We ran DFT-HSE06 on an In atom (bonded to 1 O at 2.37 Å, 2 As at 2.77 to 2.79 Å and 1 Al at 2.79 Å; 1.4 Å from the defect's centre; 0.1 Å into the amorphous Al2O3 from the interface) at an O vacancy (charge 0; 0.8 Å into the amorphous Al2O3 from the interface) in a stack of Al2O3 on cation-terminated In0.5Ga0.5As(001) (remark: one small model of the interface; the alloy is an ordered stand-in; atoms move off their sites) and found that its IAO atomic charge of indium in the electronic ground state is 0.35 e.